Calculated properties

Compound & Space group & Functional & Electronic DOS in a window of about ±0.4 eV centered on the Fermi energy [states/eV per atom] \\
\hline
HfPt3Pd4 & C2/m, #12 & r²SCAN+rVV10 & 0.790 \\